Q: What does GGA-PBEsol give for Ga₂AlP₂Sb (space group #156)?
A: The shear modulus (Hill average) is 38.17 GPa, the Young's modulus (Hill average) is 96.92 GPa, the elastic constant C11 is 125.0 GPa, the elastic constant C12 is 47.62 GPa, the elastic constant C13 is 35.21 GPa and the elastic constant C33 is 144.8 GPa.